Calculated properties

compound & symmetry & system & functional & remark & electron affinity [eV] \\
\hline
(110)-oriented AuLa2P2O surface & C2/m & 8.0 Å thick & HSEsol+SOC & - & 2.45 \\
(010)-oriented Zn2Pb3S2Te3 surface & Cm & 6.1 Å thick & HISS+SOC & - & 4.65 \\
HfSeTe & C2/m & 2D sheet, 2 monolayers & MS0 & - & 4.90 \\
(10-10)-oriented SnCdRb2Cl6 surface & R-3 & 6.6 Å thick & r2SCAN meta-GGA & - & 2.88 \\
TiHf2S5Se & Cm & 2D sheet, 1-layer & HISS & - & 5.21 \\
Gd2Te3 (gadolinium(III) telluride) & Pnma & (100) surface plane, 11.9 Å thick & r2SCAN meta-GGA & - & 5.20 \\
(110)-oriented CrSr2BaF8 surface & P-1 & 3.5 Å thick & r2SCAN meta-GGA & - & 2.13 \\
AmOCl & P4/nmm & (101) surface, 6.8 Å film & HSE06 hybrid DFT & doubtful & 1.97 \\
(100)-oriented Rh2LaB2N surface & I4/mmm & 3.9 Å thick & HSE06 hybrid DFT & doubtful: this k-mesh is coarse for a metal & 3.82 \\
(10-11)-oriented Co2CdF6 surface & P-31m & 13.2 Å thick & HSE06 hybrid DFT & - & 3.78 \\
(001)-oriented alpha-Cu2BaS2 surface & - & 20.4 Å thick & vdW-DF3-opt1 & - & 2.32 \\
Y2Ge3N4O3 & - & (100) slab, thickness t ≈ 8 Å (ordered-cell indices), P substitution at the outermost N sites & DFT (PBEsol) & - & 5.19 \\
(11-20)-oriented ordered BaCd0.5Zn0.5OS surface & P3m1 & 6.1 Å thick & HISS & - & 1.83 \\
(110)-oriented TaMg2N3 surface & C2/c & 14.9 Å thick & HSE06 hybrid DFT & - & 1.92 \\
ZrHf2S4Se2 & - & vanadium substituting for Zr in a sheet, substituted fraction x = 1/4 & HSE06 hybrid DFT & - & 5.45 \\
(11-20)-oriented AuCa2O2Br surface & R-3m & 5.7 Å thick & DFT (PBEsol) & - & 2.03 \\